RPBE ΔSCF on r2SCAN+rVV10 geometries run on pristine Mo(110), F atom (in F4W; bonded to W) of the adsorbed product of the step WF5* → WF4* + F* (earlier: WF6 dissociates at its bond to F), 0.89 nm⁻² coverage (remark: not checked against measurements; the product may have lower forms) finished: chemical shift of the fluorine 1s binding energy relative to fluorine bonded to tungsten in WF6 vapour, corrected by adding the work function of the adsorbate-free surface = -3.98 eV